Simulation summary

| Compound | Space group | System | Theory | Remark | Result |
|---|---|---|---|---|---|
| (11-20)-oriented hexagonal Co5Cu surface | P-6m2, no. 187 | slab thickness = 4.9 Å | HISS | doubtful: it includes the strain energy of another functional's geometry | surface energy per unit area 1.21 J/m² |
| HfTiSe2Te2 | P3m1 | Sb substituting for Te (site 1 of 4), 1 in 12 | r²SCAN+D3(BJ) | - | unit-cell parameter a 3.738 Å; c lattice constant 25.86 Å; mean dopant-site bond length (CN = 3) 2.861 Å; relative change in volume per atom -0.480 % |
| NbMoPtAl5 | Pmm2 | - | PBEsol+DMFT | - | maximum PM-phase persistent d-shell moment 0.122 μB; maximum short-time (τ = 0) d-shell moment 1.735 μB; QP mass enhancement 1.083 |
| AgCd2AlO4 | I-42m | (100) surface, 7.6 Å film | r²SCAN | - | surface energy per unit area 1.35 J/m² |
| (1 1 0)-oriented tetragonal ordered Mg0.8Zn0.2Rh surface | P4/mmm, no. 123 | slab thickness = 4.3 Å | HSE06 | - | computed VBM–CBM gap 0.00 eV |
| Ca3Cu4Ga4 | I-43m | - | PBEsol | - | heat of formation -0.33 eV atom⁻¹ |
| cubic AgLaMg2 | F-43m, no. 216 | Y replacing La (Y_La), 1 in every 8 substituted | r²SCAN | - | DOS within ~0.4 eV of E_F 0.586 states/eV per atom |
| BiCu | - | In replacing Bi (In_Bi) (11-fold site) in a sheet, 1 in every 16 substituted | r²SCAN | - | unit-cell parameter a 4.238 Å; unit-cell parameter b 5.103 Å; separation of the outermost nuclei along the surface normal 5.002 Å; mean dopant-site bond length (CN = 11) 3.077 Å; relative variation of the area per atom -0.552 % |
| ZrNbNO3 | P21 | - | r²SCAN | - | computed VBM–CBM gap 2.85 eV |
| Mg2Co3Ga | R-3m | Ni substituting for Co, 1 in 12 | PBEsol | - | DOS within ~0.4 eV of E_F 0.888 states/eV per atom; spin polarization ratio near the Fermi energy -52.58 %; net magnetic moment of the simulation cell (spin only) 12.6 μB; maximum atom-resolved spin moment 1.250 μB |
| tetragonal CaCoGe2Mn | I-4m2, no. 119 | - | PBEsol+DMFT | - | maximum PM-phase persistent d-shell moment 2.698 μB; maximum short-time (τ = 0) d-shell moment 3.083 μB |
| Ga4AlPSb4 | R3m | Si substituting for Ga (site 3 of 4), 1 in 12 | LDA | - | DOS within ~0.4 eV of E_F 0.176 states/eV per atom |
| tetragonal Al2Ga2InP5 | I-4m2, no. 119 | neutral P-site vacancy (V_P) (next to 2 Al and 2 Ga), 30-atom supercell, referenced to the pure elements | r²SCAN | - | defect formation energy 4.26 eV |
| monoclinic ordered ZrS0.2Se1.8 | Cm, no. 8 | - | r²SCAN+D3(BJ) | doubtful | electron band mass 0.54 mₑ |
| (1 0 0)-oriented orthorhombic AsIn3P2 surface | Pmn21, no. 31 | slab thickness = 4.2 Å | LDA | doubtful: it includes the strain energy of another functional's geometry | surface energy per unit area 0.64 J/m² |
| (1 1 0)-oriented tetragonal ordered Sr0.8Ca0.2O surface | I4/m, no. 87 | slab thickness = 16.9 Å | HISS | - | computed minimum direct band gap 3.894 eV |
| 1T-TiSe2 | P-3m1 | - | rVV10 | - | DOS within ~0.4 eV of E_F 0.388 states/eV per atom |
| orthorhombic Cs2Pt3Se4 | Fmmm, no. 69 | P replacing Se (P_Se), 1 in every 16 substituted | r²SCAN+D3(BJ) | - | net magnetic moment of the simulation cell (spin only) 1 μB; maximum atom-resolved spin moment 0.199 μB |
| Fe5B2Si | Fmmm | Ge substituting for Si, 1 in 4 | HSE06 | doubtful: it includes the strain energy of another functional's geometry | ΔE_sub 0.72 eV |
| rhombohedral ordered Sn0.6Si0.3Ge0.1 | R3m, no. 160 | - | PET-OMAD-S (machine-learned potential) | - | transverse elastic wave velocity in the polycrystal 2.144 km s⁻¹; elastic Debye temperature θ_D 233.1 K |
| tetragonal Fe4Ge2Zr | P42/mnm, no. 136 | - | rMS-RPBEl | doubtful: it includes the strain energy of another functional's geometry | heat of formation -0.29 eV atom⁻¹ |
| Mn3Co4Si | I4/mmm | Zn substituting for Mn (site 1 of 2), 1 in 12 | vdW-DF2 | - | DOS within ~0.4 eV of E_F 0.643 states/eV per atom; spin polarization ratio near the Fermi energy 66.88 %; net magnetic moment of the simulation cell (spin only) 46.95 μB; maximum atom-resolved spin moment 2.785 μB |
| rhombohedral Al7Ti6 | R-3m, no. 166 | neutral Ti-site vacancy (V_Ti) (16-fold site), 52-atom host supercell, Ti-rich regime | PBEsol | - | defect formation energy 2.71 eV |
| tetragonal ordered Zr0.5Ti0.5Pd7 | P4/mmm, no. 123 | neutral Pd-site vacancy (V_Pd) (site 4 of 5), 32-atom supercell, referenced to the pure elements | HSE06 | doubtful: it includes the strain energy of another functional's geometry | defect formation energy 1.50 eV |
| monoclinic AlAs2Ga4P3 | Cm, no. 8 | Te replacing As (Te_As) (next to 4 Ga), 1 in every 6 substituted | r²SCAN | - | unit-cell parameter a 13.09 Å; unit-cell parameter b 3.959 Å; c lattice constant 9.628 Å; mean dopant-site bond length (CN = 4) 2.682 Å; relative change in volume per atom 1.800 % |
| tetragonal Al4Co2Cu | I4/mmm, no. 139 | - | MACE-MPA-0 (machine-learned potential) | without LO-TO splitting | highest-frequency Γ mode without LO–TO splitting 291 1/cm |
| hexagonal GeTi2 | P-62m, no. 189 | - | r²SCAN | - | volumetric mass density 5.726 g/cm3; average distance from each atom to its closest neighbor 2.613 Å; unit-cell parameter a 6.935 Å; c lattice constant 3.517 Å; Ti–neighbour distance averaged over the 11 closest atoms 2.864 Å |
| tetragonal BCrMo | P4/nbm, no. 125 | - | HISS | - | computed VBM–CBM gap 0.00 eV |
| Pd3Au4Cu | C2/m | (010) surface, 4.0 Å film | LDA | doubtful: it includes the strain energy of another functional's geometry | surface energy per unit area 2.02 J/m² |
| (1 0 0)-oriented orthorhombic BRu surface | Immm, no. 71 | slab thickness = 4.3 Å | HSE06 | - | computed VBM–CBM gap 0.00 eV |
| orthorhombic C2Ge2Si3Sn | Fmm2, no. 42 | neutral Ge on the Si site (Ge_Si) (site 2 of 2), 32-atom supercell | PBEsol | - | DOS within ~0.4 eV of E_F 0.244 states/eV per atom |
| trigonal CaO8Zn7 | P3m1, no. 156 | - | PBEsol | - | VRH shear modulus G 34.30 GPa; Young's modulus (Voigt–Reuss–Hill average) 94.74 GPa; elastic constant C11 182.8 GPa; elastic constant C12 115.7 GPa |